Compound	Space group	Case	Functional	Remark	Result
tetragonal Ru4Zn2GaGe	P4/mmm, no. 123	neutral germanium on the ruthenium site (GeRu), 32-atom cell	DFT-r2SCAN	-	electronic density of states near the Fermi level (within about 0.4 eV) 0.800 states/eV per atom
trigonal Zr3Ti3NiSb2	P31m, no. 157	vanadium at the titanium position, 1 in 9	r2SCAN+SOC	-	electronic density of states near the Fermi level (within about 0.4 eV) 0.877 states/eV per atom
tetragonal TiRh2Si	I4/mmm, no. 139	neutral titanium on the silicon site (TiSi), 32-atom cell	DFT-r2SCAN	-	electronic density of states near the Fermi level (within about 0.4 eV) 0.427 states/eV per atom
orthorhombic SrAg2Al5	Immm, no. 71	cadmium at the silver position (CdAg), 1 in 8	r2SCAN+SOC	-	electronic density of states near the Fermi level (within about 0.4 eV) 0.279 states/eV per atom
Ti3AlN2 MAX phase	-	bismuth at the titanium position (BiTi) (6-fold site), 1 in 24	TM	-	electronic density of states near the Fermi level (within about 0.4 eV) 0.482 states/eV per atom
hexagonal Ba3CrN3	P63/m, no. 176	boron at the nitrogen position (BN), 1 in 12	DFT-PBEsol	-	electronic density of states near the Fermi level (within about 0.4 eV) 0.272 states/eV per atom; spin polarization near the Fermi level -4.93 %; total magnetization of the cell 1.937 μB; largest local spin magnetic moment μ_spin 0.100 μB
tetragonal Ba2Pt3AuGa4	P-4m2, no. 115	neutral vacant platinum site (VPt) (4-fold site), 30-atom cell	r2SCAN+SOC	-	electronic density of states near the Fermi level (within about 0.4 eV) 0.557 states/eV per atom
orthorhombic Pd7InGe2	Fmmm, no. 69	-	DFT-r2SCAN	-	electronic density of states near the Fermi level (within about 0.4 eV) 0.292 states/eV per atom
RhCu8	I4/mmm	Pt substituting for Cu (next to 10 Cu and 2 Rh), 1 in 24	TM	-	electronic density of states near the Fermi level (within about 0.4 eV) 0.520 states/eV per atom
orthorhombic Sn2Si2CGe3	Cmm2, no. 35	-	DFT-PBEsol	-	electronic density of states near the Fermi level (within about 0.4 eV) 0.061 states/eV per atom
MgLa2Pd3As4	P-4m2	neutral Pd vacancy (4-fold site), 40-atom cell	DFT-HSE06	-	electronic density of states near the Fermi level (within about 0.4 eV) 0.273 states/eV per atom
InGa3Te4	P63mc	-	rVV10	doubtful: the average over energy may be far from the value at the Fermi level itself, and can even change the other way	electronic density of states near the Fermi level (within about 0.4 eV) 0.053 states/eV per atom
monoclinic Rh7Pt5	C2/m, no. 12	gold at the platinum position (AuPt) (next to 3 Pt and 9 Rh), 20% Au	r2SCAN+rVV10	-	electronic density of states near the Fermi level (within about 0.4 eV) 1.529 states/eV per atom
Ti2MnIr2CuGa2	P-4m2	-	rev-vdW-DF2	-	electronic density of states near the Fermi level (within about 0.4 eV) 0.384 states/eV per atom
tetragonal Fe4CoNi11	P4/mmm, no. 123	-	DFT-PBEsol	-	electronic density of states near the Fermi level (within about 0.4 eV) 0.838 states/eV per atom; spin polarization near the Fermi level -55.54 %; G_VRH 115.5 GPa; Young's modulus E in the Hill approximation 296.6 GPa; elastic stiffness constant C11 319.9 GPa; elastic stiffness constant C12 188.7 GPa
B1 niobium(IV) carbide	-	-	PBEsol+SOC	-	electronic density of states near the Fermi level (within about 0.4 eV) 0.364 states/eV per atom
cubic Ti3Si	Pm-3n, no. 223	-	DFT-HSE06	-	electronic density of states near the Fermi level (within about 0.4 eV) 1.078 states/eV per atom
rhombohedral Hf5NbN6	R32, no. 155	titanium at the hafnium position (TiHf) (site 2 of 2), 1 in 20	DFT-PBEsol	-	electronic density of states near the Fermi level (within about 0.4 eV) 0.284 states/eV per atom
SrCuGaSi2	I-4m2	neutral Ga vacancy, 25-atom cell	AM05	-	electronic density of states near the Fermi level (within about 0.4 eV) 0.261 states/eV per atom
cubic Ta2WMo	F-43m, no. 216	niobium at the molybdenum position (NbMo), 1 in 8	DFT-r2SCAN	-	electronic density of states near the Fermi level (within about 0.4 eV) 0.750 states/eV per atom
orthorhombic TaNb7N5	Amm2, no. 38	neutral vacant niobium site (VNb) (site 3 of 4), 26-atom cell	optPBE-vdW	-	electronic density of states near the Fermi level (within about 0.4 eV) 0.514 states/eV per atom
WC-type molybdenum monocarbide	-	sodium at the molybdenum position (NaMo), 1 in 18	DFT-r2SCAN	-	electronic density of states near the Fermi level (within about 0.4 eV) 0.293 states/eV per atom
tetragonal U2Co2Al	P4/mbm, no. 127	-	DFT-HSE06	-	electronic density of states near the Fermi level (within about 0.4 eV) 0.872 states/eV per atom
monoclinic Pd5Ag7Sn3Sb	Pm, no. 6	lead at the silver position (PbAg) (site 6 of 7), 1 in 14	SOGGA	-	electronic density of states near the Fermi level (within about 0.4 eV) 0.378 states/eV per atom